At the r2SCAN ΔSCF level, an O atom (bonded to 2 Si at 1.62 to 1.71 Å with an angle of 96°; 2.6 Å from the defect's centre; 3.8 Å into the amorphous SiO2 from the electrode's outer plane) at interstitial O (2.0 Å into the amorphous SiO2 from the electrode's outer plane) in a stack of TiN(001)/amorphous SiO2/TiN(001) with an excess of 1.7 O atoms nm⁻² (remark: atoms' shifts narrowly missed their lab check; one small model of the interface; the shift's zero is unsure by a few tenths of an eV) shows a ΔEB(O 1s) relative to the mean EB 3 to 5.5 Å from the metal in amorphous SiO2 without the defect of -1.40 eV.

At the HSE06 on r2SCAN geometries level, an O atom (bonded to 2 In, 1 Ga and 1 Zn; 2.79 Å from the defect) at an O vacancy holding one H (charge -1; as H on metal; the missing O was bonded to 1 In, 1 Ga and 1 Zn; nearest metals In at 2.2 Å, In at 2.6 Å, Ga at 3.3 Å, Zn at 3.6 Å and Ga at 3.8 Å) in In-Ga-Zn oxide (amorphous, 2:1:1 metal atomic ratio) (remark: such values missed their lab check; a learned potential made the glass; it may ionize in a larger cell; metals trap two of the electrons, and in HSE06 such forms are almost never as stable as charge +1; includes a lasting rearrangement of the glass) shows an electric quadrupole coupling constant C_Q of the O-17 nucleus of -1.26 MHz.

According to DFT (r2SCAN), an In atom (bonded to 6 O; 2.44 Å from the defect) at interstitial H (charge +1; as a hydroxyl; nearest metals In at 2.4 Å, Zn at 2.5 Å, Zn at 2.6 Å, In at 2.6 Å and Ga at 2.7 Å) in non-crystalline InGaZnO4 (remark: such values missed their lab check, which had only other elements; a learned potential made the glass) has a ¹¹⁵In quadrupole coupling C_Q (eQV_zz/h) of -180 MHz and an asymmetry ηQ of the quadrupole coupling tensor of 0.46.

At the r2SCAN+rVV10 level, a single Co adatom on 1 ML pseudomorphic Ta/Mo(110) (remark: this method missed its lab check on metal adatoms; functionals disagree on its spin; the added element's arrangement is assumed) shows an energy of adsorption from the free atom (negative for stable adsorption) of -4.490 eV.

At the rev-vdW-DF2 level, CCO* → C2* + O* on Pt(111) shows a C-O bond length in the transition state (breaking bond) of 2.03 Å, an imaginary frequency of the transition state (magnitude, rigid slab) of 338 cm^-1, a total net Bader charge of the adsorbed species in the TS geometry of -0.97 e and a ZPE difference between transition state and initial state of -0.11 eV.

At the DFT (r2SCAN) level, the Σ89 (13 3 0)[001] symmetric tilt grain boundary in bcc W shows a minimum W-W distance of 2.54 Å.

According to transition-state theory on ωB97M-V//r2SCAN+rVV10, the reaction NH2* + BuNH2 → C4H10N* + NH3 (BuNH2 = butylamine) on a-Si3N4 with 4.3 NH2/nm² and 4.3 NH/nm² (1.16 nm² supercell, gas pressure 10 Pa) (remark: r2SCAN+rVV10 missed its lab check on sticking probabilities; a higher saddle may lie on the way; its edge-sharing tetrahedra may be unusually reactive; one patch of a glass that a learned potential made; the slab has a lower form; with estimated vibrations) has a log10 of the net turnover frequency in s⁻¹ at 150 °C, neglecting competing reactions of -13.7, a log10 of the net turnover frequency in s⁻¹ at 250 °C, neglecting competing reactions of -11.3, a log10 of the net turnover frequency in s⁻¹ at 350 °C, neglecting competing reactions of -9.6 and a log10 of the net turnover frequency in s⁻¹ at 450 °C, neglecting competing reactions of -8.4.

At the DD-RSH-CAM level, strontium incorporated on the silicon sublattice in 3C-silicon carbide in F-43m shows a (+1/+2) CTL above the VBM of 0.63 eV, a (+1/+2) CTL below the CBM of 1.81 eV, a (0/+1) CTL above the VBM of 1.08 eV, a (0/+1) CTL below the CBM of 1.37 eV, a (−1/0) CTL above the VBM of 1.78 eV and a (−1/0) CTL below the CBM of 0.67 eV.

At the HSE06 on r2SCAN geometries level, Ia-3 In2O3 containing 1.9×10²¹ Nb atoms/cm³ in place of 6.25% of the In atoms (ordered neutral dopants, site CN = 6 (O neighbors), undoped-host lattice (r2SCAN), site sym. 2, w/o SOC) (remark: this method missed its lab check; another form is close in energy, and other methods may prefer it) shows a theoretical bandgap shift of the undoped host with the same number of added electrons and a uniform compensating background of -0.203 eV, an absorption-edge upshift ΔE (undoped host + jellium, same electron concentration n) of 1.597 eV, an electron optical mass in the jellium-doped pure host at equal carrier density of 0.428 m0 and an unscreened plasma energy ħω_p of the undoped host at the same electron density in jellium of 2.48 eV.

According to RPBE, AsH3/Co(0001), clean surface (molecularly adsorbed at 1.19 per nm²) (remark: at best metastable, as a reacted form is lower in r2SCAN+rVV10) has a minimum As-Co distance between adsorbate As and surface Co of 2.37 Å.

According to CCSD(T)//ωB97X-D3(BJ), gaseous BMe(NH2) (name: amido(methyl)boron) (remark: not checked against measurements) has an IP_vert of 7.45 eV and an ionization energy (adiabatic) of 6.13 eV.

At the HISS level, chromium incorporated on the gallium sublattice in wurtzite gallium nitride (net magnetization 3 μB (q = 0), 4 μB (q = -1)) (remark: this method missed its lab check) shows a (−1/0) CTL above the VBM of 3.14 eV and a (−1/0) CTL below the CBM of 0.91 eV.